DFT results

Compound & Symmetry & Method & Result \\
\hline
Ta3Nb4Au2 & C2/m & r2SCAN & optical absorption per unit volume of a small spherical particle in water between 400 and 700 nm 13 μm²/μm³; optical absorption per unit volume of a small spherical particle in water between 700 and 1350 nm 3.9 μm²/μm³ \\
Ni5B2P & I4/mcm & r2SCAN & nickel 3d occupation number per atom 8.8; band center ε_3d − E_F of occupied Ni states -2.59 eV; boron 2p occupation number per atom 2.8; band center ε_2p − E_F of occupied B states -5.39 eV; phosphorus 3p occupation number per atom 3.8; band center ε_3p − E_F of occupied P states -6.12 eV \\
BrS₃Tl & P-1, no. 2 & r²SCAN+rVV10 & heat of formation -0.35 eV/atom \\
Ba₃Mg₄Y & P4/mmm, no. 123 & r2SCAN & reflectivity at 450 nm 53 %; reflectivity at 550 nm 48 %; reflectivity at 633 nm 47 %; reflectivity at 650 nm 47 % \\
Mg₃Pt₂Zn₂ & C2/m, no. 12 & r2SCAN & density of states at the Fermi energy 0.30 per eV per atom \\
NbPtTi₂ & Ama2, no. 40 & r2SCAN & titanium 3d occupation number per atom 2.9; band center ε_3d − E_F of occupied Ti states -1.52 eV; niobium 4d occupation number per atom 4.4; band center ε_4d − E_F of occupied Nb states -2.00 eV; platinum 5d occupation number per atom 8.8; band center ε_5d − E_F of occupied Pt states -4.25 eV \\
AlB₄Mg & Pbam, no. 55 & r2SCAN & reflectivity at 450 nm 28 %; reflectivity at 550 nm 53 %; reflectivity at 633 nm 63 %; reflectivity at 650 nm 61 % \\
BaGa2As2O7 & R32 & r2SCAN & cell volume per atom 17.3 Å3/atom \\
CaGdIn₂Pd₄ & P-6m2, no. 187 & r2SCAN & heat of formation -0.78 eV/atom \\
MgPdPtSc & P4mm, no. 99 & r2SCAN & cell volume per atom 16.8 Å3/atom \\
Fe₂(SeO₃)₃·H₂O & P2₁/c, no. 14 & r²SCAN+U & magnetic moment per atom 0.00 μ_B/atom \\
I₂LaO₂U & P4mm, no. 99 & r²SCAN+rVV10 shifted to the HSE06 gap & n_∞ 2.24; high-frequency dielectric constant ε_∞ 5.02; RI at 589 nm 2.58; long-wavelength refractive-index anisotropy 0.157; double refraction for 589 nm light 0.343; direct absorption edge (α = 1 μm⁻¹) 2.13 eV \\
Au₂CaGe₂Sr & P-3m1, no. 164 & r2SCAN & G-modulus 31.6 GPa; modulus of elasticity in tension 81.0 GPa; Poisson's ratio 0.28; ρ 7.77 g/cm3; bulk modulus 55.1 GPa; elastic anisotropy (universal index) 0.83 \\
MoPdPt4 & C2/m & r2SCAN & heat of formation -0.20 eV/atom \\
Al₃CuY₂ & P6₃/mmc, no. 194 & r2SCAN & yttrium 4d occupation number per atom 2.2; band center ε_4d − E_F of occupied Y states -1.94 eV; copper 3d occupation number per atom 9.7; band center ε_3d − E_F of occupied Cu states -3.30 eV; aluminum 3p occupation number per atom 2.4; band center ε_3p − E_F of occupied Al states -2.91 eV \\
As₂SeY₃ & Immm, no. 71 & r2SCAN & elastic constant C44 42.3 GPa; elastic constant C55 84.0 GPa; elastic constant C66 42.7 GPa \\
C₃₆H₃₀I₂P₂Pd & P-1, no. 2 & r²SCAN+rVV10 & palladium 4d occupation number per atom 9.2; mean energy of the filled palladium 4d states measured from the valence band edge -2.08 eV; carbon 2p occupation number per atom 3.1; phosphorus 3p occupation number per atom 2.8; hydrogen 1s occupation number per atom 0.7; mean energy of the filled hydrogen 1s states measured from the valence band edge -6.00 eV \\
C₁₂H₈O₄ & C2/c, no. 15 & r²SCAN+rVV10 & d_NN(H–O) 1.01 Å; d_NN(C–H) 1.08 Å; d_NN(C–O) 1.23 Å; nearest-neighbour C–C distance 1.37 Å \\
Cu₂NiS₈Sn₃ & R-3m, no. 166 & r2SCAN & copper 3d occupation number per atom 9.7; mean energy of the filled copper 3d states measured from the valence band edge -1.70 eV; nickel 3d occupation number per atom 8.5; mean energy of the filled nickel 3d states measured from the valence band edge -2.46 eV; tin 5s occupation number per atom 1.2; mean energy of the filled tin 5s states measured from the valence band edge -8.44 eV \\
O₃Rb₃Zn & C2/m, no. 12 & r2SCAN & heat of formation -1.28 eV/atom \\
Sr3Au4Sn4 & Immm & r2SCAN & gold 5d occupation number per atom 9.7; band center ε_5d − E_F of occupied Au states -4.77 eV; tin 5s occupation number per atom 1.6; band center ε_5s − E_F of occupied Sn states -7.26 eV; tin 5p occupation number per atom 3.2; band center ε_5p − E_F of occupied Sn states -2.66 eV \\
Au5In2 & C2/m & r2SCAN & worst-axis resistivity scaling figure of merit ρ_0 × λ 15.2 ×10⁻¹⁶ Ω m² \\
GeTa₂ & Pnma, no. 62 & r2SCAN & bare conduction-electron plasma energy E_p 3.33 eV; minimum unscreened plasma energy over polarizations 2.69 eV; energy of the lowest plasmon mode 20.75 eV; solar-weighted absorptance of an optically thick sample 43 %; fraction of daylight transmitted by a 10-nm-thick film 20 %; width of the hyperbolic frequency range 0.00 eV \\
C₉H₁₂O₈Zn & P-1, no. 2 & r²SCAN+rVV10 & mean net atomic charge of Zn from Bader analysis 1.43 e; mean net atomic charge of H from Bader analysis 0.36 e; mean net atomic charge of C from Bader analysis 0.48 e; mean net atomic charge of O from Bader analysis -1.25 e \\